First-principles data

[HSE06 ΔSCF on r2SCAN+rVV10 geometries] chlorinated α-Al2O3(0001), with 5.1 terminal Cl and 5.1 bridging OH per nm², surface Cl atom (bonded to Al, and to Zr of the adsorbate; 0.1 Å below the adsorbate-free surface's top heavy atom) beside the adsorbed product of the step O-H* + Zr(NMe2)4 → O-Zr(NMe2)3* + HNMe2, coverage 0.73 per nm² (remark: its lab check passed, but had no case like this; the product may have lower forms): binding energy E_b of the chlorine 2p3/2 level with respect to the vacuum level of the surface without adsorbates (calibrated to one measured line) = 206.87 eV
[r2SCAN ΔSCF on r2SCAN+rVV10 geometries] clean Ta(110) surface, Cl atom (bonded to 3 Ta of the surface; one of 2 alike) of reacted SiH2Cl2 (split into SiH (on Ta), H (on Ta) and 2 × Cl (on Ta)), surface concentration Γ = 0.81 nm⁻² (remark: its lab check passed, but had no case like this; other products may be lower): Cl 2p3/2 core-level binding energy (CLBE, Fermi-level reference, aligned to one measured peak) = 199.48 eV
[PBEsol ΔSCF on r2SCAN+rVV10 geometries] hydroxylated monoclinic HfO2(-111), with 2.3 terminal OH and 2.3 bridging OH per nm², Cl atom (bonded to Si, and to Hf of the surface) of intact adsorbed SiCl2, coverage 0.76 per nm² (remark: its lab check passed, but had no case like this; at best metastable, as a reacted form is lower): binding energy E_b of the chlorine 2p3/2 level with respect to the vacuum level of the surface without adsorbates (calibrated to one measured line) = 203.59 eV
[PBEsol ΔSCF on r2SCAN+rVV10 geometries] AlN(10-10), with one F on each top Al and one H on each top N, Cl atom (bonded to Al of the surface; accepting an H bond from N) of reacted SiH2Cl2 (split into ClFH2Si (with F from the slab, with no bond to the surface) and Cl (on Al)), surface concentration Γ = 1.08 nm⁻² (remark: its lab check passed, but had no case like this; other products may be lower): binding energy E_b of the chlorine 2p3/2 level with respect to the vacuum level of the surface without adsorbates (calibrated to one measured line) = 205.19 eV